We ran AM05 on orthorhombic GeO2 in Pna21, orthorhombic (remark: without LO-TO splitting) and found that its highest optical phonon frequency at Γ is 862 cm⁻¹. As measured, GeO2 (rutile, P42/mnm) has a highest zone-centre phonon of 870 cm⁻¹ (single crystal, B2g, Raman). When trigonal ScHfNbO6 (scandium hafnium niobium oxide) in P-31c, trigonal is calculated with mBJ, the calculated bandgap energy is 3.95 eV. When monoclinic Sc2SiGeO7 in Cm, monoclinic is calculated with HSE03 (remark: doubtful: it includes the strain energy of another functional's geometry), the enthalpy of mixing ΔH_mix from the C2/m end members Sc2Si2O7 and Sc2Ge2O7 is 4.828 meV atom⁻¹. We ran HSE on monoclinic Cs4IrO4 (cesium iridium oxide) in C2/m, monoclinic and found that its volume per atom is 25.3 Å³ per atom. When tetragonal Ti4PtAg intermetallic in P4/mmm, tetragonal is calculated with r²SCAN, the softest optical mode frequency at q = 0 (negative if unstable) is 85.47 cm⁻¹. We ran r2SCAN+rVV10 on orthorhombic Hf3Zr2TiAu3Cu3 in Cmm2, orthorhombic and found that its volume per atom is 17.6 Å³ per atom. We ran r²SCAN on tetragonal TiRhPtAl intermetallic in I-4m2, tetragonal (on the lattice of TiCoPtAl) and found that its avg. NN distance rNN is 2.636 Å and its average nearest-neighbor distance at the 12-coordinate Rh site is 2.683 Å. We ran rev-vdW-DF2 on tetragonal BaSr3Te4 (barium strontium telluride) in P4/mmm, tetragonal and found that its volume per atom is 38.7 Å³ per atom. When orthorhombic Sr3CaS4 (strontium calcium sulfide) in Cmmm, orthorhombic is calculated with HSE, the calculated bandgap energy is 3.43 eV. When tetragonal Ti4NiCu intermetallic in P4/mmm, tetragonal is calculated with GGA-PBEsol, the calculated bandgap energy is 0.00 eV. We ran MACE-MPA-0+D3(BJ) (machine-learned potential) on orthorhombic Y2ScInN4 (yttrium scandium indium nitride) in Pmm2, orthorhombic (-3.6% uniaxial strain along [001]) and found that its energy difference ΔE with respect to the unstrained lattice is 17.55 meV atom⁻¹ and its uniaxial stress (+ tensile, − compressive) is -11.79 GPa. We ran TPSS on CGe2Pb3Si2 in Cm (remark: doubtful: it includes the strain energy of another functional's geometry) and found that its formation enthalpy is 0.57 eV/atom. We ran OFR2 on CuNi2Co3 in P4/mmm (remark: doubtful: it includes the strain energy of another functional's geometry) and found that its formation enthalpy is 0.06 eV/atom. We ran GGA-PBEsol on orthorhombic MgCu5 intermetallic in Cmmm, orthorhombic (on the lattice of MgNi5) (remark: without LO-TO splitting) and found that its highest optical phonon frequency at Γ is 368 cm⁻¹. When monoclinic KTlAg4Nb2S8 in Pm, monoclinic is calculated with HSE, the calculated minimum direct band gap is 2.756 eV. When MgPt2Ga in I4/mmm is calculated with GGA-PBEsol, the softest optical mode frequency at q = 0 (negative if unstable) is 65.81 cm⁻¹, the phonon-limited in-plane resistivity ρab at 300 K is 8.069 uOhm cm, the c-axis resistivity due to electron-phonon scattering at 300 K is 3.227 uOhm cm, the electron-phonon coupling constant λ is 0.225 and the electron mean free path λ (300 K) is 26.69 nm. We ran optB88-vdW on hexagonal MgZnSn intermetallic in P63/mmc, hexagonal (remark: doubtful) and found that its electronic density of states near the Fermi level (within about 0.2 eV) is 0.357 states/eV per atom. When YTaC2 in R-3m is calculated with HSE12, the volume per atom is 13.0 Å³ per atom. When MgMnC2O6 in R-3 (-1.5% biaxial strain in the (10-10) plane) is calculated with GGA-PBEsol, the volume per atom is 9.5 Å³ per atom. When L12 TaCo3 (+2.4% biaxial strain in the (111) plane) is calculated with HISS+SOC (remark: without LO-TO splitting), the highest optical phonon frequency at Γ is 319 cm⁻¹. When tetragonal AlB2N2P in I-4m2, tetragonal is calculated with r²SCAN (remark: without LO-TO splitting), the highest optical phonon frequency at Γ is 957 cm⁻¹. We ran r²SCAN on orthorhombic Sn3Pb2Si3 (tin lead silicide) in Amm2, orthorhombic (at 2 GPa) and found that its volume per atom is 29.3 Å³ per atom. We ran r2SCAN+SOC on RbLiZnS2 in C2/c and found that its volume per atom is 22.3 Å³ per atom. We ran OFR2 on monoclinic Sn2PtSe5S in Cm, monoclinic and found that its calculated bandgap energy is 1.05 eV.